Calculations on orthorhombic PdNiCo₆ (Pmm2) (1/1 superlattice) with EAM (force field) yield a Hill-averaged shear modulus G_H of 60.03 GPa, a Young's modulus E in the Hill approximation of 162.1 GPa, an isotropic Poisson ratio (VRH) of 0.350, a polycrystalline longitudinal sound velocity of 5.306 km s⁻¹, a v_t (polycrystal) of 2.549 km s⁻¹ and a Debye temperature from elastic constants of 376.3 K.